DFT results

With DFT-PBEsol, we obtain for Sc₂GaF₉ [P3̄m1, No. 164] (-2.4% uniaxial strain along [0001]) (remark: doubtful) a hole mass (harmonic mean over directions) of 3.108 m_e.

Calculations on Sr2FeZnO6 [Fm-3m] (at 9 GPa) with SCAN yield a density of states within about 0.2 eV of the Fermi level of 0.407 states/eV per atom, a spin polarisation near the Fermi level of -90.35 % and a largest spin moment on one atom of 2.346 μB.

Calculations on cubic perovskite TlNiF₃ with v2-sregTM yield a net moment of 0.00 μB/atom. As measured, TlNiF3 (6H, P63/mmc) has a saturation moment per atom of 0.084 μB (77 K).

With rVV10, we obtain for NbNi2Fe [P4/mmm] (remark: without LO-TO splitting) a top optical phonon of 253 cm-1.

Calculations on Pu₂Pt₂Pb [P4/mbm, No. 127] with DFT-PBEsol yield a net moment of 2.05 μB/atom.

With SevenNet-l3i5 (machine-learned potential), we obtain for HgCdSSe [Cm, No. 8] a shear modulus (Hill average) of 13.66 GPa, a Young's modulus (Hill average) of 37.43 GPa, a Poisson's ratio (Hill average) of 0.369, a longitudinal speed of sound in a polycrystal of 3.270 km/s, a transverse speed of sound in a polycrystal of 1.487 km/s and an elastic Debye temperature of 163.4 K.

Calculations on Ag₄Fe₂Sn₂Se₇S [Pm, No. 6] with DFT (r2SCAN) yield a volume of 25.8 Å³/atom.

With PET-OMat-S (machine-learned potential), we obtain for Na₂AgAuSe₂ [P6̄m2, No. 187] an elastic constant C44 of 7.28 GPa, a Poisson's ratio (Hill average) of 0.350, a longitudinal speed of sound in a polycrystal of 2.887 km/s, a transverse speed of sound in a polycrystal of 1.387 km/s and an elastic Debye temperature of 161.6 K.

Calculations on RuPd₂Au₆ [Immm, No. 71] with AM05 (remark: doubtful) yield a net moment of 0.24 μB/atom.

With hybrid DFT (HSE06), we obtain for Pd6CoSi7 [P4/mmm] a density of states within about 0.4 eV of the Fermi level of 0.290 states/eV per atom.

With PBEsol+DMFT, we obtain for TaVSi₃C₅ [P3m1, No. 156] a largest lasting moment of a d shell in the paramagnet of 0.184 μB, a largest instantaneous moment of a d shell of 1.664 μB and a mass enhancement of the quasiparticles of 1.115.

Calculations on Ba₂MgSeO₆ [Fm3̄m, No. 225] with OFR2 yield a median energy of the optical transitions of 9.078 eV.